DFT results

a 4-atom Cu cluster on Si(100)-(2×1), with one Cl on each dimer atom, lowest form found, unreacted with the surface
functional: PBEsol
remark: the same calculation in r2SCAN+rVV10 missed its lab check; an atom lies within the surface; rests on an intact structure that is metastable against reacting with the surface
binding energy per atom against isolated adatoms (positive if bound): 0.48 eV
energy to detach one atom as an isolated adatom: 0.63 eV
energy per atom relative to the bulk metal: 1.10 eV
binding energy per atom against free atoms (positive if bound): 2.97 eV
energy to split into adsorbed clusters of 2 and 2 atoms: 1.23 eV

4-atom In nucleus on a substrate-free MoS2 monolayer with one S vacancy for every 16 top S sites, minimum-energy configuration found, non-reacted with the surface
functional: r2SCAN+rVV10
remark: this method missed its lab check; each separated part has a vacancy of its own; the flat form isn't level
binding energy per atom against isolated adatoms (positive if bound): -0.28 eV
energy to detach one atom as an isolated adatom: -0.34 eV
energy to split into adsorbed clusters of 2 and 2 atoms: -0.46 eV

3-atom Ni cluster on bare Ta-terminated θ-TaN(0001), minimum-energy configuration found, non-reacted with the surface
functional: r2SCAN+rVV10
remark: this method missed its lab check; the program warned about an electronic state; the slab's magnetism may be an artefact
binding energy per atom against isolated adatoms (positive if bound): 0.05 eV
energy to detach one atom as an isolated adatom: 0.14 eV
energy per atom relative to the bulk metal: -0.16 eV
binding energy per atom against free atoms (positive if bound): 5.01 eV

a 5-atom Al cluster on monolayer WSe2, lowest form found, unreacted with the surface
functional: r2SCAN+rVV10
remark: this method missed its lab check; the program warned about an electronic state
binding energy per atom against isolated adatoms (positive if bound): 1.10 eV
energy to detach one atom as an isolated adatom: 1.46 eV
energy per atom relative to the bulk metal: 1.63 eV
binding energy per atom against free atoms (positive if bound): 2.11 eV
energy to split into adsorbed clusters of 3 and 2 atoms: 2.53 eV